the gas-phase dissociative ionization e⁻ + SnH2(iPr) → SnH2⁺ (as loosely held pieces) + iPr + 2 e⁻; ωB97M-V//ωB97X-D3(BJ) (remark: not checked against measurements); E_th (thermochemical, 0 K) 9.10 eV
an isolated pair of neutral H and He atoms, lowest electronic state found, relative to the separate atoms; scalar-relativistic PBE0 (remark: not checked against measurements); interaction energy at a separation of 0.25 Å 39.17 eV; interaction energy at a separation of 0.3 Å 26.82 eV; interaction energy at a separation of 0.35 Å 19.26 eV; interaction energy at a separation of 0.4 Å 14.44 eV; interaction energy at a separation of 0.45 Å 11.23 eV; interaction energy at a separation of 0.5 Å 8.999 eV
reaction N₂H₄* + F* → NH₂NH* + HF* on the W(110) surface; r2SCAN+rVV10//rev-vdW-DF2 (remark: not checked against measurements); energy of reaction with all species adsorbed separately 0.33 eV
a 6-atom Ag cluster on Ti(0001), lowest form found, unreacted with the surface; r2SCAN+rVV10 (remark: this method missed its lab check; a larger cell may hold a lower, longer shape; the slab's magnetism may be an artefact); E_b/n relative to isolated adatoms (positive = attractive) 0.24 eV; detachment energy of one atom to an isolated adatom 0.34 eV; energy per atom relative to the bulk metal -0.09 eV; cluster binding energy per atom with respect to atoms in vacuum (> 0 if bound) 3.26 eV; E_frag (4 + 2 atoms, fragments adsorbed) 0.46 eV; E_frag (3 + 3 atoms, fragments adsorbed) 0.48 eV